wurtz-kesterite Ag₂ZnSiS₄ | HSE06 with spin-orbit coupling where it matters, at 300 K | density-of-states mass of the holes in HSE06 1.03 mₑ
wurtzite CdTe [P6₃mc] | HSE06 with spin-orbit coupling where it matters, at 300 K | density-of-states mass of the holes in HSE06 0.57 mₑ
In2 Sn1 Te4 [I4̄] | HSE06 with spin-orbit coupling where it matters, at 300 K | density-of-states mass of the holes in HSE06 1.83 mₑ
pyrite-type RuSe₂ | HSE06 with spin-orbit coupling where it matters, at 300 K | density-of-states mass of the holes in HSE06 8.87 mₑ